CoPt3Cu3 (space group R3m) was studied in MACE-MPA-0 (machine-learned potential), where its Hill-averaged shear modulus G_H equals 61.44 GPa, its isotropic Young's modulus in the Voigt–Reuss–Hill (VRH) scheme equals 165.8 GPa, its elastic constant C11 equals 320.6 GPa, its elastic constant C12 equals 147.7 GPa, its elastic constant C13 equals 115.3 GPa and its elastic constant C33 equals 269.5 GPa.